With r2SCAN+U, we obtain for the V(Mn)× defect in monoclinic K₂CeMnO₄ in P2/c a M_tot(with vacancy) − M_tot(pristine) of 7 μB. With DFT-r2SCAN, we obtain for the V(O)× defect in triclinic Hf₇SiO₁₆ in P1 a M_tot(with vacancy) − M_tot(pristine) of 0.00 μB. Calculations on the V(O)× defect in tetragonal Sr₂NbO₄ in I4/mmm with DFT-r2SCAN yield a M_tot(with vacancy) − M_tot(pristine) of 0.23 μB. Calculations on a neutral S vacancy in Mg2HgCdS4 in I-42m with DFT-r2SCAN yield a M_tot(with vacancy) − M_tot(pristine) of 0.00 μB. With DFT-r2SCAN, we obtain for the V(O)× defect in triclinic CaZrGeO₅ in P1̄ a M_tot(with vacancy) − M_tot(pristine) of 0.00 μB. Calculations on the V(Cu)× defect in tetragonal bismuth copper oxytelluride (BiCuOTe) in P4/nmm with DFT-r2SCAN yield a M_tot(with vacancy) − M_tot(pristine) of 0.00 μB. Calculations on the V(Co)× defect in tetragonal Fe₃CoAl₄ in P4/mmm with DFT-r2SCAN yield a M_tot(with vacancy) − M_tot(pristine) of 1.26 μB. With DFT-r2SCAN, we obtain for the V(Cu)× defect in chalcopyrite copper aluminum ditelluride a M_tot(with vacancy) − M_tot(pristine) of 0.00 μB. With DFT-PBEsol, we obtain for the V(Sn)× defect in monoclinic La₃AgSn₃ in C2/m a M_tot(with vacancy) − M_tot(pristine) of 0.00 μB. With DFT-r2SCAN, we obtain for the V(O)× defect in orthorhombic RuIr₃O₈ in Immm a M_tot(with vacancy) − M_tot(pristine) of -0.68 μB. Calculations on a neutral O vacancy in Ba3Sc2MoO9 in P-3m1 with DFT-r2SCAN (remark: unsure) yield a M_tot(with vacancy) − M_tot(pristine) of 0.00 μB. With DFT-r2SCAN, we obtain for the V(N)× defect in tetragonal Ca₇Ge₃N₂ in I4/mmm a M_tot(with vacancy) − M_tot(pristine) of 0.44 μB. Calculations on the V(Se)× defect in orthorhombic Na₂PdSe₂ in Cmc2₁ with DFT-r2SCAN yield a M_tot(with vacancy) − M_tot(pristine) of 0.00 μB. With DFT-PBEsol, we obtain for the V(O)× defect in perovskite SrIrO₃ in Pnma a M_tot(with vacancy) − M_tot(pristine) of 0.00 μB. Calculations on the Vac(O)× defect in monoclinic lithium vanadyl arsenate (LiVO(AsO₄)) in P2₁/m with r2SCAN+U yield a M_tot(with vacancy) − M_tot(pristine) of 0.00 μB. Calculations on the V(S)× defect in monoclinic Ba₃Ag₂S₄ in C2/c with DFT-r2SCAN yield a M_tot(with vacancy) − M_tot(pristine) of 0.00 μB.